Computed values

Compound	Case	Theory	Remark	Result
the reaction RhCl(PF3)* → RhCl* + PF3* on Rh(111) precovered with 4.0 CO per nm²	1.01 nm² cell	RPBE//rev-vdW-DF2	-	activation energy (E_a) relative to the adsorbed reactant state 0.73 eV; transition-state energy relative to the separately adsorbed products 0.81 eV; ΔE_TS relative to the clean surface (gas-phase reference for both) 0.62 eV
CCHCHCHC* → CHCHCHC* + C* reaction on aluminum-terminated θ-CuAl2(001)	-	r2SCAN+rVV10//rev-vdW-DF2	the same calculation in rev-vdW-DF2 missed its lab check	activation energy (E_a) relative to the adsorbed reactant state 1.51 eV
Si(CH3)2(OH)* → Si(CH3)(OH)* + CH3* on W(110)	-	r2SCAN+rVV10//rev-vdW-DF2	the same calculation in rev-vdW-DF2 missed its lab check	activation energy (E_a) relative to the adsorbed reactant state 0.58 eV
CH3CNCH3(ads) → CH3NCCH2(ads) + H(ads) on Si-terminated IrSi(011) (axes b < a < c)	-	r2SCAN+rVV10//rev-vdW-DF2	the same calculation in rev-vdW-DF2 missed its lab check	activation energy (E_a) relative to the adsorbed reactant state 1.10 eV
bond scission of adsorbed CH2CH2CCCHCHC that gives CHCH2CCCHCHC* and H* on iridium (211)	-	rev-vdW-DF2	this method missed its lab check	activation energy (E_a) relative to the adsorbed reactant state 0.36 eV
CH3CO* → CH3* + CO* on Ni(111)	-	RPBE//rev-vdW-DF2	-	activation energy (E_a) relative to the adsorbed reactant state 0.98 eV
CH3OH* → CH2OH* + H* on the Si-terminated C54-TiSi2(111) surface	-	optB88-vdW//rev-vdW-DF2	the same calculation in rev-vdW-DF2 missed its lab check	activation energy (E_a) relative to the adsorbed reactant state 1.47 eV; energy of the activated complex relative to the reactant in the gas phase 0.97 eV
loss of chlorine from Al(CH3CH(CH2)CH3)2Cl* to form Al(CH3CH(CH2)CH3)2* and Cl* on aluminum-terminated Al3Ti(110)	-	rev-vdW-DF2	this method missed its lab check	activation energy (E_a) relative to the adsorbed reactant state 0.35 eV; energy of the activated complex relative to the reactant in the gas phase -1.12 eV
reaction Al(CH3CH(CH2)CH3)3Cl* → Al(CH3CH(CH2)CH3)2Cl* + CH3CH(CH2)CH3* on Al-terminated γ-TiAl(110)	-	rev-vdW-DF2	this method missed its lab check; only an estimate, as no saddle converged	activation energy (E_a) relative to the adsorbed reactant state 0.36 eV
reaction Al(iPr-amd)Cl* → Al(iPr-amd)* + Cl* on Al/Co-terminated CoAl(110)	iPr-amd: N,N'-diisopropylacetamidinate	optB88-vdW//rev-vdW-DF2	the same calculation in rev-vdW-DF2 missed its lab check; the program warned about an electronic state	activation energy (E_a) relative to the adsorbed reactant state 0.16 eV
bond scission of adsorbed Mo(C2H5)F4 that gives Mo(C2H4)F4* and H* on molybdenum (110)	-	r2SCAN+rVV10//rev-vdW-DF2	the same calculation in rev-vdW-DF2 missed its lab check	activation energy (E_a) relative to the adsorbed reactant state 0.40 eV
the reaction Al(CH3)3F* → Al(CH3)3* + F* on Al-terminated Al3Ta(110)	-	rev-vdW-DF2	this method missed its lab check; only an estimate, as no saddle converged	activation energy (E_a) relative to the adsorbed reactant state 0.66 eV
the reaction SiIOH* → OH* + SiI* on Si-terminated hexagonal MoSi2(10-11)	-	optB88-vdW//rev-vdW-DF2	the same calculation in rev-vdW-DF2 missed its lab check	activation energy (E_a) relative to the adsorbed reactant state 0.20 eV
the reaction CHNH* → CH* + NH* on Ni/Si-terminated NiSi(010) (axes b < a < c)	-	optB88-vdW//rev-vdW-DF2	the same calculation in rev-vdW-DF2 missed its lab check	activation energy (E_a) relative to the adsorbed reactant state 1.31 eV
the reaction Me-amd* → CH3NC(CH3)NCH2* + H* on Co/Si-terminated CoSi(100)	Me-amd: N,N'-dimethylacetamidinate	RPBE//rev-vdW-DF2	-	activation energy (E_a) relative to the adsorbed reactant state 0.87 eV
SiH3SiH2* → SiH3* + SiH2* on Ru(0001)	-	r2SCAN+rVV10//rev-vdW-DF2	the same calculation in rev-vdW-DF2 missed its lab check; an adsorbate has partly split	activation energy (E_a) relative to the adsorbed reactant state 0.35 eV